DFT results

HSE06 predicts that Sc substituting for Zr in ZrRhGa (P-62m) (11.1% Sc) (remark: doubtful: the cells may differ in a second way, such as a distortion that only some of them made, so their differences needn't come from the stated change) has a density of states within about 0.4 eV of the Fermi energy of 0.437 states/eV per atom.
PBEsol gives Ru-site Cr in RuIr₃ (#194) (1/6 substitution) a density of states within about 0.4 eV of the Fermi energy of 1.047 states/eV per atom.
vdW-DF3-opt2 predicts that Sn-site Bi in Y₁₀In₃Sn₃ (#189) (1/6 substitution) has a density of states within about 0.4 eV of the Fermi energy of 0.900 states/eV per atom.
OFR2 gives a neutral interstitial B atom in LaPtAs (#194) (24-atom host supercell) a density of states within about 0.4 eV of the Fermi energy of 0.338 states/eV per atom.